Q: What does revPBE give for tantalum nitride [#189] (remark: doubtful: it includes the strain energy of another functional's geometry)?
A: The heat of formation is -0.99 eV/atom.
In experiments on TaN (hexagonal), the formation enthalpy is -1.3 eV/atom (298 K).

Q: What does LAK give for Ga substituting for Si (next to 4 Ge) in Ge3Si2C [P3m1] (1 in 8) (remark: doubtful: it includes the strain energy of another functional's geometry)?
A: The substitution energy E_sub is 0.22 eV.

Task: estimate the PET-OMat-S (machine-learned potential) result for the neutral As self-interstitial in In6P3As2Sb [#1] (24-atom supercell, elemental reference states).
Answer: formation energy E_f 2.43 eV

Q: What does GGA-PBE give for a neutral Si monovacancy (site 2 of 2) in HfZrSi2O8 [#119] (supercell size: 36 atoms)?
A: The cell spin magnetic moment is 4 Bohr magnetons and the maximum local spin moment is 0.699 Bohr magnetons.

Task: estimate the GGA-PBE result for the (100) surface of HfPtGe2 [Pmn21] (7.7 Å film).
Answer: surface energy γ 1.32 J/m²

Q: What does GGA-PBE give for the (0001) surface of Sr3CrN3 [P63/m] (10.5 Å film) (remark: doubtful)?
A: The average nearest-neighbor distance is 2.113 Å, the z_max − z_min of the slab's atomic positions is 7.830 Å and the minimum nearest-neighbour distance is 1.726 Å.

Task: estimate the DFT-LDA result for NbMoN2 (niobium molybdenum nitride) [#156].
Answer: density of electronic states g(E) within roughly 0.4 eV on either side of the Fermi level 0.334 states/eV per atom

Q: What does GGA-PBEsol give for a neutral Zr-on-Hf antisite (site 3 of 3) in ZrHf3O8 (zirconium hafnium oxide) [#47] (24-atom supercell, elemental reference states) (remark: doubtful)?
A: The formation energy E_f is 0.42 eV.